Simulation summary

Compound, Space group, System, Functional, Remark, Result
monoclinic NiAuBi₃, No. 11, "[010], [001] shear strain component = +4.5%", PBEsol, without LO-TO splitting, highest Γ-point phonon frequency 213 cm^-1
monoclinic WMo₂S₂Se₄, No. 8, "ε_[010] = +1.2%, uniaxial", rVV10, without LO-TO splitting, highest Γ-point phonon frequency 382 cm^-1
hexagonal Hf₆NiGe₂, No. 189, "ε_[0001] = +1%, uniaxial", PET-OMAD-S (machine-learned potential), -, min. optical phonon freq. at Γ (imag. as negative) 91.79 cm^-1
monoclinic In₂Al₂N₃Sb, No. 6, biaxially strained by -1.5% in the (100) plane, r²SCAN, doubtful, energy relative to the unstrained structure 5.092 meV atom⁻¹
trigonal GaSiCN, No. 156, keeping the AlSiCN lattice, TM, -, calculated smallest direct gap 3.322 eV
cubic AgCoP, No. 216, -, HSE06, -, net magnetization 0.69 Bohr magnetons per atom
hexagonal V₄SnN₂O, No. 187, -, r²SCAN+rVV10, -, DOS near EF (about ±0.2 eV) 0.800 states/eV per atom
triclinic Lu₅InWO₁₂, No. 1, -, PBEsol, -, atomic volume 12.6 Å^3/atom
rhombohedral Ti₂CoAl₃, No. 166, -, r²SCAN, -, min. optical phonon freq. at Γ (imag. as negative) 116.7 cm^-1
rhombohedral H₃SI, No. 160, -, r²SCAN+D3(BJ), doubtful: it relaxed to a cell whose proportions differ from the given one's by over 8%, atomic volume 17.7 Å^3/atom
tetragonal CaRuN, No. 131, -, HSE06, -, C33 132.1 GPa; C44 50.84 GPa; Voigt-Reuss-Hill Poisson ratio ν_VRH 0.274; polycrystalline longitudinal elastic wave velocity vl 6.389 km s⁻¹; transverse sound velocity vt of the polycrystalline aggregate 3.566 km s⁻¹; Debye characteristic temperature from elastic data 473.6 K
tetragonal CaLaRu₂Sn₂, No. 99, -, r²SCAN, -, phonon contribution to the basal-plane electrical resistivity at 300 K 59.86 micro-ohm cm; phonon-induced electrical resistivity in the c direction at 300 K 97.05 micro-ohm cm; electron-phonon coupling parameter 0.320; average distance an electron travels between collisions at 300 K 3.997 nm
triclinic Sc₂Cl₂I₃Br, No. 1, -, r²SCAN+D3(BJ), without LO-TO splitting, highest Γ-point phonon frequency 311 cm^-1
tetragonal Ni₅SiP, No. 123, -, PBEsol+DMFT, -, largest long-lived d-shell local moment in the paramagnetic state 0.048 Bohr magnetons; maximum instantaneous local moment of a d shell 0.992 Bohr magnetons; quasiparticle mass enhancement 1.287
trigonal AgAlS₂, No. 156, biaxially strained by -1.6% in the (112̄0) plane, r²SCAN, -, "energy relative to the unstrained structure 5.274 meV atom⁻¹; average in-plane normal stress (+ tensile, − compressive) -2.912 GPa"
CrVO4-type TlPO₄, -, -, r²SCAN, -, Debye characteristic temperature from elastic data 340.3 K